Computed values

## HfO2 (Pca21), N on O's site next to Y on Hf's site, charge +2, at a 3-fold site of O, C1 symmetry
r²SCAN results
mean separation of the defect's nitrogen atom from 2 neighbouring oxygen atoms: 1.472 angstrom
net μ_spin: 0 μB